First-principles data

* bare (111)-oriented iridium surface, ordered monolayer of the thiol C2H6S (R-SH → RS* + ½ H2, R = ethyl), coverage 5.24 molecules nm⁻², 1 per surface cell: rev-vdW-DF2 (remark: not checked against measurements) bare-substrate work function 5.79 eV